scalar-relativistic PBE0 predicts that a two-atom system of uncharged He and Ti in free space (lowest state found, referenced to the free atoms) (remark: not checked against measurements) has an energy relative to the separated atoms at R = 0.25 Å of 716.3 eV, an energy relative to the separated atoms at R = 0.3 Å of 485.3 eV, an energy relative to the separated atoms at R = 0.35 Å of 336.8 eV, an energy relative to the separated atoms at R = 0.4 Å of 239.3 eV, an energy relative to the separated atoms at R = 0.45 Å of 173.9 eV and an energy relative to the separated atoms at R = 0.5 Å of 129.3 eV. scalar-relativistic MP2 predicts that a two-atom system of uncharged I and Os in free space (lowest state found, referenced to the free atoms) (remark: not checked against measurements) has an energy relative to the separated atoms at R = 0.5 Å of 4305.1 eV, an energy relative to the separated atoms at R = 0.6 Å of 2392.3 eV, an energy relative to the separated atoms at R = 0.7 Å of 1381.3 eV, an energy relative to the separated atoms at R = 0.8 Å of 821.3 eV, an energy relative to the separated atoms at R = 0.9 Å of 509.3 eV and an energy relative to the separated atoms at R = 1 Å of 324.8 eV. scalar-relativistic r2SCAN predicts that a two-atom system of uncharged H and Pb in free space (lowest state found, referenced to the free atoms) (remark: not checked against measurements; lacks spin-orbit coupling, which matters here) has an energy relative to the separated atoms at R = 1 Å of 11.15 eV, an energy relative to the separated atoms at R = 1.1 Å of 6.138 eV, an energy relative to the separated atoms at R = 1.2 Å of 2.846 eV, an energy relative to the separated atoms at R = 1.3 Å of 0.691 eV, an energy relative to the separated atoms at R = 1.4 Å of -0.701 eV and an energy relative to the separated atoms at R = 1.5 Å of -1.576 eV. scalar-relativistic CCSD(T) gives an isolated pair of neutral P and Ca atoms (lowest electronic state found, relative to the separate atoms) (remark: not checked against measurements) an energy relative to the separated atoms at R = 0.45 Å of 947.2 eV, an energy relative to the separated atoms at R = 0.5 Å of 709.2 eV, an energy relative to the separated atoms at R = 0.6 Å of 429.8 eV, an energy relative to the separated atoms at R = 0.7 Å of 283.3 eV, an energy relative to the separated atoms at R = 0.8 Å of 192.8 eV and an energy relative to the separated atoms at R = 0.9 Å of 127.2 eV.